First-principles data

compound  symmetry  method  remark  electronic DOS in a window of about ±0.4 eV centered on the Fermi energy [states/eV per atom]
Pd6Te5Se  R32, No. 155  r2SCAN  -  0.500
ordered Sn0.25Ge1.75C  Cm, No. 8  r2SCAN  -  0.115
WTaTe4  P-6m2  PBEsol  -  0.436
bcc elemental tin  -  PBE  doubtful  0.561